Simulation summary

Within optB88-vdW//r²SCAN+rVV10, the reaction [C5H7O2]* + MoCl5 → Cl* + [C5H7O2]MoCl4* at a full inhibitor layer of acetylacetone (enol) (bound by Hacac + OH* → C5H7O2* + H2O; 2.8 per nm²), less one molecule per cell, on wurtzite CoO(0001) with 5.7 bridging OH per nm² (a model of native cobalt oxide) (1.40 nm² cell) (remark: not checked against measurements; in the adsorbed product the ligand only bridges to the surface; its electronic state is in doubt; other bonds change too; this method nearly closes the oxide's gap) is found to have a reaction energy (from the separated reactants to the adsorbed products) of -3.19 eV.
the gas-phase ion-pair formation e⁻ + WEtCl5 → WCl5⁻ + C2H5⁺ + e⁻ was studied in B2GP-PLYP-D3(BJ)//ωB97X-D3(BJ) (remark: not checked against measurements), where its thermochemical threshold energy at 0 K equals 5.90 eV.
Within LAK on r²SCAN geometries, a Ga atom (bonded to 4 O; 3.73 Å from the defect) at an O vacancy holding one H (charge +1; as H on metal; the missing O was bonded to 3 In and 1 Ga; nearest metals In at 1.9 Å, In at 2.5 Å, In at 2.6 Å, Ga at 2.7 Å and Zn at 3.0 Å) in amorphous In-Ga-Zn oxide (In:Ga:Zn = 1:2:1) (remark: such values missed their lab check; a learned potential made the glass; includes a lasting rearrangement of the glass) is found to have a quadrupole coupling C_Q of ⁷¹Ga of 20.3 MHz.
Within HSE06-D3(BJ)//r²SCAN+rVV10 with a CCSD(T) cluster correction, the etch step (*O)SiF3 + HF(g) → *OH + SiF4(g) (HF breaking the last Si-O back bond) on α-cristobalite SiO2(101) at a single-silanol coverage of 4.9 groups/nm² (1.63 nm² cell) (remark: r2SCAN+rVV10 missed its lab check on barriers) is found to have an activation barrier (from the adsorbed state) of 1.39 eV, a transition-state energy (relative to the separated reactants) of 0.84 eV and a reverse barrier (from the adsorbed products) of 1.12 eV.